Computed values

H in W with 20 ppm Ti at 270 °C was studied in PBE with harmonic solubility and trapping, where its base-10 logarithm of the apparent Sieverts coefficient in mol/(m³ Pa^½) equals -9.51.

thorium nitride fluoride (space group Pnma, orthorhombic) was studied in r²SCAN, where its ΔEf equals -3.02 eV per atom.

Within r²SCAN, the (211) surface of Mg2Ga (space group I4/mcm) is found to have an electron work function of 3.82 eV.

As2O3 (space group R3m) was studied in r²SCAN, where its magnetization M equals 0.00 Bohr magnetons per atom.

PS2Sc2Tl (space group P-3m1, trigonal) was studied in rev-vdW-DF2, where its calculated VBM–CBM gap equals 0.00 eV.

Within r²SCAN, a (100) slab of titanium phosphide (space group Fm-3m, cubic) is found to have a surface formation energy of 0.72 J/m2.

Within r²SCAN+D4, rhombohedral BiAlO3 (space group R3c) is found to have a magnetization M of 0.00 Bohr magnetons per atom.

PtSi53 (space group R3m, rhombohedral) was studied in r²SCAN, where its cell volume per atom equals 20.1 Å³ per atom.